DFT results

PBE0-D3(BJ) on r²SCAN+rVV10 geometries predicts that one Cl2 molecule in a-SiO2 (1 OH per 6 Si, Si36O75H6 supercell) (remark: not checked against measurements; the glass is a bond-switching model; in some cells a lower path may be missing, or counted from a lower form of the glass) has a barrier to permeation (highest point of the easiest path through the glass, relative to the free gas, median over 5 cells) of 1.36 eV and a barrier to diffusion (highest point of the easiest path through the glass, relative to the lowest site, median over 5 cells) of 1.94 eV.
rev-vdW-DF2 on r²SCAN+rVV10 geometries gives one H2O molecule in glassy TiSi2O6 (at one cell's bottleneck, in a ring of 1 Ti, 5 Si and 6 O atoms, centred 1.7 Å from the nearest atom of the undisturbed glass, closest contact H to O 1.68 Å) (remark: not checked against measurements; a learned potential made the glass) a barrier to permeation (highest point of the easiest path through the glass, relative to the free gas) of 0.37 eV and a barrier to diffusion (highest point of the easiest path through the glass, relative to the lowest site) of 1.19 eV.
r²SCAN on r²SCAN+rVV10 geometries predicts that one H2 molecule in glassy Y2O3 (at one cell's bottleneck, in a ring of 3 Y and 3 O atoms, centred 1.81 Å from the nearest atom of the undisturbed glass, closest contact H to Y 2.10 Å) (remark: not checked against measurements; a learned potential made the glass; for the intact gas, which may also react with the glass) has a barrier to permeation (highest point of the easiest path through the glass, relative to the free gas) of 1.66 eV and a barrier to diffusion (highest point of the easiest path through the glass, relative to the lowest site) of 1.47 eV.
r²SCAN+rVV10 predicts that one triplet O2 molecule in glassy Al3O3N (at the bottleneck in one periodic cell, closest contact 2.03 Å between O of the gas and Al of the glass, opening centred 1.4 Å from the nearest atom of the undisturbed structure) (remark: not checked against measurements; a learned potential made the glass; bonds of the glass change; the search can miss sites where the gas takes an electron or reacts; for the intact gas, which may also react with the glass; the gas reacts beyond the saddle; the gas is partly an ion, which semilocal DFT favours; some of the gas's spin passes to the glass) has a barrier to permeation (highest point of the easiest path through the glass, relative to the free gas) of 4.18 eV and a zero-point correction to the barrier to permeation of 0.05 eV.